{"formula": "MnFe₃", "sg": "Pmm2", "case": "ε_biax = +1.6% in the (010) plane", "xc": "PW91", "density of states within about 0.2 eV of the Fermi level [states/eV per atom]": 1.124, "mean Fermi velocity [10⁵ m/s]": 3.001, "energy relative to the unstrained cell [meV/atom]": 8.697, "mean in-plane stress, positive in tension [GPa]": 8.448}
{"formula": "In₂TeP", "sg": "Imma", "case": "at 6 gigapascals", "xc": "r²SCAN+D3(BJ)", "density of states within about 0.2 eV of the Fermi level [states/eV per atom]": 0.169}
{"formula": "ordered In₀.₅Al₀.₅Sb", "sg": "Amm2", "case": "shear strain of +1.5% between the [100] and [010] directions", "xc": "DFT-r2SCAN", "density of states within about 0.2 eV of the Fermi level [states/eV per atom]": 0.420, "shear stress [GPa]": 0.447}
{"formula": "SrCaCu₂O₄", "sg": "P4/mmm", "xc": "PW91", "density of states within about 0.2 eV of the Fermi level [states/eV per atom]": 0.178}